At the r²SCAN on r²SCAN+rVV10 geometries level, intact adsorbed CO on bare m-ZrO$_2$(-111) surface (surface coverage 0.75 nm⁻²) shows a ΔE$_{vac}$ relative to the adsorbate-free surface of -0.15 eV.
At the r²SCAN+rVV10 on rev-vdW-DF2 geometries level, an ordered monolayer of the silanetriol C7H10O3Si (O-H* + R-Si(OH)3 → O-Si(OH)2R* + H2O, R = benzyl) on α-SiO$_2$(0001) (quartz) bearing 9.7 geminal Si-OH groups per nm² (remark: this kind of calculation missed its lab check; the silanes aren't cross-linked; at one density or more, includes a rearrangement of the surface) shows a surface coverage giving the lowest energy per molecule, out of 3.25 and 4.87 of 4.87 molecules/nm².
According to r²SCAN+rVV10//rev-vdW-DF2, the elementary step HCOOH* → HCO* + OH* over Ir(111) in the presence of 2.9 preadsorbed PF$_3$ species per nm² (slab area 1.03 × 10⁻¹⁴ cm² per cell) (remark: the same calculation in rev-vdW-DF2 missed its lab check on clean surfaces' barriers; any barrier to entering the layer is left out) has a transition-state energy relative to the gas-phase reactant of -0.60 eV.
According to optB88-vdW//rev-vdW-DF2, (CH$_3$)$_3$CN ligand loss, Mo((CH$_3$)$_3$CN)2(N(CH$_3$)$_2$)2(ads) → Mo((CH$_3$)$_3$CN)(N(CH$_3$)$_2$)2(ads) + (CH$_3$)$_3$CN(ads), on Mo(110) with 11.4 Si atoms/nm² preadsorbed (slab area 1.75 × 10⁻¹⁴ cm² per cell) (remark: the same calculation in rev-vdW-DF2 missed its lab check on clean surfaces' barriers; the surface itself rearranges) has an activation energy from the adsorbed reactant of 0.89 eV, a transition-state energy relative to the gas-phase reactant of -1.74 eV and a ΔE$_{TS}$ relative to the clean surface (gas-phase reference for both) of 2.50 eV.